Crystal  Symmetry  Method  Remark  Magnetization M [μ_B/atom]
La3InB  #221  r²SCAN  -  0.00
Co11O16  #12  r2SCAN+U  -  0.56
Cs2Cd3Nb2S9  #1  r²SCAN  -  0.00
Nd2CrN3  #71  GGA-PBE  4f moments left out  0.00
LiFeF5  #15  r2SCAN+U  -  0.00
Y2RuIrGa2  #31  GGA-PBE  -  0.00
RuReO4  P2/c  r²SCAN  -  0.17
Li6LuP3  #164  r²SCAN  -  0.00
Hf4CoP  #43  r²SCAN  -  0.00
GdMgAu2  #123  GGA-PBE  -  1.80
YTl3  #194  r²SCAN  -  0.00
NiRuCl6  #149  r2SCAN+U  -  0.00